Q: What does r2SCAN+rVV10 give for a free-standing (001) slab of polar orthorhombic (Pca21) HfO<sub>2</sub> with 6 cation layers (c polar, 52 Å² 1×2 cell, 2 × (OH⁻ on the P+ surface, H⁺ on the P− surface), 1 Ca replacing Hf in the outermost cation layer at P+, 1 oxygen vacancy per cell) (remark: not checked against measurements)?
A: The average effective coordination number of Ca is 5.0, the mean distance from Ca to its bonded neighbours is 2.394 Å, the average Bader effective charge of Ca is 1.64 e, the smallest separation between calcium and a vacant oxygen site is 2.13 Å and the average change in bond vectors far from the dopants is 0.02 Å.